formula  symmetry  system  functional  surface energy [J/m²]
Ta2CuZn3(11-23) slab  No. 194  -  DFT (r2SCAN)  2.3
Zr2BSe(10-17) slab  No. 166  -  DFT (r2SCAN)  1.4
CoNiBe2(1 0 0) slab  No. 139  spin-paired calculation  DFT (r2SCAN)  3.0
Al2SnTe  I-42d  (110) surface  DFT (r2SCAN)  0.6